First-principles data

## monoclinic NbPdTe$_{2}$ in P2$_{1}$/c
r2SCAN+rVV10 results
D$_{calc}$: 7.69 g/cm^3
energy relative to competing phases: 26 meV atom⁻¹
E$_{coh}$: 4.54 eV/atom
total density of states (TDOS) at E$_{F}$: 0.35 per eV per atom

## HgSn3SbP in P21/m
r2SCAN+rVV10 results
B$_{0}$: 38 GPa

## Ta3SiC in Cmcm, (001) surface, sites: 1
RPA, on RPBE's structures results
fluorine adsorption energy in the random phase approximation: -1.94 eV

## GdVO4 in I41/amd, neutral O vacancy, O-rich
r2SCAN+U results
ΔE$_{f}$: 5.62 eV